DD-r2SCANH predicts that WAlO4 (space group C2/m) (+1% biaxial strain in the (010) plane) has a calculated band gap E_g of 2.82 eV.

r2SCAN+SOC predicts that Cu₂GeTe₃ (space group Imm2) (-1% equibiaxial strain in (010)) has a density of electronic states g(E) within roughly 0.2 eV on either side of the Fermi level of 0.135 states/eV per atom, a strain energy of 1.771 meV per atom and a ⟨σ_∥⟩ (tension positive) of -1.074 GPa.

TM gives MgNiCuZn (space group F4̄3m) (under 10 GPa pressure) a calculated band gap E_g of 0.00 eV.

HSE06+D3 gives CaMgPCl (space group R3̄m) a cell volume per atom of 23.8 Å3/atom.

GGA-PBEsol predicts that NaTlAu₂Te₂ (space group P3̄m1) has a lowest q = 0 optical phonon frequency ν_opt (minus sign if imaginary) of 10.28 cm^-1.

HSE predicts that AgCuGa₂Te₃S (space group Cm) (+1.5% equibiaxial strain in (001)) has a calculated minimum direct energy gap of 0.526 eV.

HSE predicts that Mg₂Cd₅Te₇ (space group R3m) has a calculated band gap E_g of 1.83 eV.

GGA-PBEsol predicts that Au2PdInSb (space group P3m1) has a ħω_p (directional average) of 5.779 eV, an in-plane Drude plasma frequency of 6.189 eV, an ω_p ∥ c of 4.856 eV, a product of resistivity and electron mean free path, averaged over directions of 12.58 10⁻¹⁶ Ω m², a product of resistivity and electron mean free path in the ab plane of 11.51 10⁻¹⁶ Ω m² and a ρλ along the c-axis of 15.45 10⁻¹⁶ Ω m².

GGA-PBEsol predicts that rock-salt BaO (+1.2% equibiaxial strain in (001)) has a calculated band gap E_g of 1.77 eV. In the lab, unstrained BaO (NaCl structure, Fm-3m) shows a band gap of 3.98 eV (2 K, direct, at X).

r2SCAN+D3(BJ) predicts that KLi₂SbS₄ (space group I4̄2m) has a low-frequency dielectric constant of 7.3.

GGA-PBEsol gives GaSnSb (space group P-3m1) (+3% uniaxial strain along [1-100]) a density of electronic states g(E) within roughly 0.2 eV on either side of the Fermi level of 0.052 states/eV per atom, a strain energy of 5.069 meV per atom and an applied uniaxial stress (σ > 0 for tension) of 1.762 GPa.

DSH gives Ba₂Ag₂S₂Se (space group C2/m) a calculated band gap E_g of 2.53 eV.

SCAN+rVV10 predicts that MgSn4Se5 (space group R-3m) has a calculated band gap E_g of 0.00 eV.

r2SCAN+D3(BJ)-ATM gives NaP₃ (space group I4/mcm) (remark: without LO-TO splitting) a highest phonon wavenumber at q = 0 (without LO–TO splitting) of 798 cm^-1.

BLYP gives CuO (space group P4₂/mmc) an E_f of -0.67 eV per atom. In experiments on CuO (C2/c), the formation enthalpy is -156.1 kJ/mol (298 K).

r²SCAN gives Pd₃Cu₂Ge (space group Cmmm) a cell volume per atom of 13.7 Å3/atom.